DFT results

4H-SiC, B–Al complex (B_C–Al_Si), 4H polytype, charge +1, spin 1/2, on the hexagonal site of Si and the quasi-cubic site of C, about Cs symmetry, nucleus: Si with 4 C at 1.88 to 1.89 Å, 4.74 Å from the atom with the most spin, mean of 2 alike by r2SCAN on HSE06 geometries (remark: this charge is never the stable one; probably depends on the cell's size; a mean over unlike nuclei or directions) -> net unpaired spin inside the atomic Voronoi polyhedron 0.005 electrons
m-HfO2, Y–Sn complex (Y_Hf–Sn_Hf), charge 0, spin 1/2, about C1 symmetry, nucleus: Sn with 6 O at 2.00 to 2.13 Å, part of the defect, 2.71 Å from the atom with the most spin by PBEsol on HSE06 geometries -> net unpaired spin inside the atomic Voronoi polyhedron -0.004 electrons
diamond cubic Si, interstitial vanadium atom complexed with Au at a substitutional site, charge 0, spin 1, about C3v symmetry, nucleus: Si with 3 Si at 2.34 to 2.41 Å, 1 Au at 2.44 Å and 1 V at 2.74 Å, 2.74 Å from the atom with the most spin, mean of 3 alike by DD-PBE0 on HSE06 geometries -> net unpaired spin inside the atomic Voronoi polyhedron -0.026 electrons